First-principles data

[DFT-PBEsol] SrTiO3 (perovskite, 4 f.u. cell, 1 Zn in place of Ti, 2 La in place of Sr), lowest in energy of the arrangements tried, cell shape and volume relaxed, space group P1 (remark: not checked against measurements): lowest zone-center optical phonon (20-atom cell, no LO-TO splitting) = 74 cm-1, highest zone-center optical phonon (20-atom cell, no LO-TO splitting) = 770 cm-1
[DLPNO-CCSD(T)/CBS//B3LYP-D4 plus ωB97M-V/SMD solvation] aqueous oxidation of the Si-B bond of Si(OH)3-BH3⁻ (a cluster model of boron-doped silicon) by H2O2, 3 additional explicit water molecules, 1 M etchant, single-step oxidation (remark: this method missed its lab check): Gibbs energy of the reactant complex relative to the separated reactants (25 °C) = 22.2 kJ/mol, Gibbs energy of the transition state relative to the separated reactants (Si-O forms, B-O forms, Si-B breaks, O-O breaks and H transfer, 25 °C) = 121.1 kJ/mol, Gibbs energy of the product complex relative to the separated reactants (25 °C) = -486.1 kJ/mol
[r²SCAN+rVV10] SiMeCl3 adsorbed on α-quartz SiO2(0001) with 9.7 geminal silanols per nm², undissociated, 0.70 molecules/nm² (remark: this method missed its lab check): adsorption energy (negative if bound) = -0.38 eV
[r²SCAN+rVV10//rev-vdW-DF2] CCHCHC(C)CHC on the (0001) surface of ruthenium (remark: the same calculation in rev-vdW-DF2 missed its lab check): formation energy (against CH4(g) and H2(g)) = 7.32 eV